First-principles data

crystal; symmetry; method; remark; result
MgZn3Se2STe; Cm; GGA-PBEsol; doubtful; "relative permittivity εr (electronic contribution, averaged over directions) 6.881; static refractive index n(0) averaged over directions 2.623"
Y4Ge2N; I4/mmm; HSE; -; calculated energy gap 0.00 eV